Simulation summary

r2SCAN meta-GGA gives InGa3Al4As8 in C2, monoclinic (under 4.5 GPa pressure) an average volume per atom of 22.2 Å^3/atom.

optB88-vdW predicts that NbPdSi in Pnma, orthorhombic has an electronic DOS in a window of about ±0.4 eV centered on the Fermi energy of 0.572 states/eV per atom.

rev-vdW-DF2 predicts that PtWTe4 in R-3m, rhombohedral has an electronic DOS in a window of about ±0.2 eV centered on the Fermi energy of 0.474 states/eV per atom.

DFT (PBEsol) predicts that FeCoSi in P63/mmc has an electronic DOS in a window of about ±0.2 eV centered on the Fermi energy of 1.030 states/eV per atom, a spin polarization ratio near the Fermi energy of -42.19 %, a modulus of rigidity (Hill average) of 70.65 GPa, an E_VRH of 191.4 GPa, an elastic stiffness constant C11 of 374.8 GPa and an elastic stiffness constant C12 of 217.2 GPa.

DFT (PBEsol) gives CsFeI3 in P63/mmc (spins ferromagnetic) an average volume per atom of 36.4 Å^3/atom.

r2SCAN meta-GGA gives MgHgPb2As4 in I-4, tetragonal an incompressibility of 48 GPa.

HSE06 hybrid DFT predicts that FeO2Br in C2/m, monoclinic has a largest atomic spin magnetic moment of 4.200 μB.

HSE06+D3 predicts that CCl3F3Sn in C2/m, monoclinic has a ρ of 2.452 g/cm3, a mean nearest-neighbor separation of 1.807 Å, a cell parameter a of 12.75 Å, a b lattice parameter of 9.269 Å, a cell length c of 6.743 Å and a cell angle beta (conventional cell) of 91.13 degrees.